Crystal  Space group  System  Method  Remark  Result  experiment
YCuZrS4  Imma  -  r2SCAN meta-GGA  -  formation energy -1.68 eV per atom  -
Fe2Rh2H  Cmce  -  r2SCAN meta-GGA  -  density 9.41 g/cm³; energy above competing phases 97 meV/atom; cohesive energy 4.60 eV/atom; states at Fermi level 0.55 per eV per atom  -
Ir2O6Os  P4_2/mnm  plane: (0 0 1), along: 1 0 0  DFT (PBEsol)  -  ideal shear strength 37.1 GPa; shear strain at the peak stress 35 %  -
O3Te  Fd-3m  -  r2SCAN meta-GGA  -  shear modulus 99 GPa; Young's modulus 236 GPa  -
Cd4S5Zn  R3m  -  r2SCAN meta-GGA  -  volume 24.1 Å³ per atom  -
Ce2Fe6Be11  R-3m  compare: mixture  DFT-LDA  -  volume in LDA 10.05 Å³ per atom; formation energy in LDA -0.075 eV per atom; largest moment on an atom in LDA 0.00 μB  -
BaCa2O3  Pnma  -  r2SCAN meta-GGA  -  density 3.56 g/cm³; energy above competing phases 253 meV/atom; cohesive energy 5.27 eV/atom  -
Y9Sb7O24  Cmm2  -  r2SCAN meta-GGA  -  shear modulus 48 GPa; Young's modulus 123 GPa  -
Gd4O5  P-3m1  -  r2SCAN meta-GGA  -  volume 15.9 Å³ per atom  -
MgSiO2(CO3)  P1  -  r2SCAN+rVV10  -  computed least direct gap 4.67 eV  -
Cu2IrMn3  C2/m  -  r2SCAN meta-GGA  -  bulk modulus 143 GPa  -
Sb2Sn3Te6  R-3m  -  HSE06 with spin-orbit coupling  -  band gap by HSE06 with spin-orbit coupling 0.12 eV; inversion energy by HSE06 (negative if inverted) 0.12 eV  -
Mg3VN2Se2  P21/m  -  r2SCAN+rVV10  -  computed least direct gap 0.46 eV  -
Zr3O2  R3m  -  r2SCAN meta-GGA  -  density 6.76 g/cm³; energy above competing phases 31 meV/atom; cohesive energy 6.87 eV/atom  -
Ba2Sb2Te3  R-3m  -  rev-vdW-DF2  -  net magnetic moment 0.00 μB per atom  -
AgZn2(PO4)2  I4cm  -  r2SCAN meta-GGA  -  density 3.76 g/cm³; energy above competing phases 41 meV/atom; cohesive energy 4.57 eV/atom  -
Fe6TeO12  R-3  -  r2SCAN meta-GGA  -  density 4.90 g/cm³; cohesive energy 4.87 eV/atom  -
Al2C3Nb  R-3m  -  r2SCAN+rVV10  -  formation energy -0.10 eV per atom  -
DyMnSi  P4/nmm  -  r2SCAN meta-GGA  4f moments left out  net magnetic moment 0.00 μB per atom  -
Ba2Ge2NiP5  P-1  -  r2SCAN meta-GGA  the magnetic order is undecided  net magnetic moment 0.00 μB per atom  -
GaMn3Y2 (10-17)  R-3m  -  r2SCAN meta-GGA  -  surface energy 1.33 J/m²  -
BaOZn  P3m1  -  r2SCAN meta-GGA  -  volume 21.0 Å³ per atom  -
OZr3  P6_322  -  r2SCAN meta-GGA  -  shear modulus 62 GPa; Young's modulus 162 GPa  -
CN3P  Cmcm  -  r2SCAN+rVV10  -  volume 11.3 Å³ per atom  -
AuO4Ta  P2_1/c  -  r2SCAN meta-GGA  -  formation energy -1.77 eV per atom  -
Ir2NiO5  Pmn2_1  -  r2SCAN+U  -  largest atomic moment 1.68 μB; magnetisation 0.00 T; size of the spin polarisation at Fermi level 0.00 %; lead of parallel spins over the best other order -79 meV per magnetic atom  -
C3Mg4SeY2  P2_1/m  -  r2SCAN meta-GGA  -  formation energy -0.42 eV per atom  -
SrCuSb2O5  P-1  -  r2SCAN meta-GGA  -  volume 15.8 Å³ per atom  -
HgSe  Pnma  -  r2SCAN+rVV10  -  formation energy -0.21 eV per atom  HgSe (α, F-43m): formation enthalpy -58 kJ/mol, or -0.301 eV/atom (298 K, average of high-temperature measurements, third law vapour pressure)
Al6La6O35Re2Sr9Tc2  C2/m  -  r2SCAN meta-GGA  -  formation energy -3.10 eV per atom  -
F15FeMn2Re2  R3c  -  r2SCAN+U  -  shear modulus 21 GPa; Young's modulus 48 GPa  -
Cd6O8Tc  Fm-3m  -  r2SCAN meta-GGA  -  largest atomic moment 1.78 μB; magnetisation 0.00 T; lead of parallel spins over the best other order -10 meV per magnetic atom  -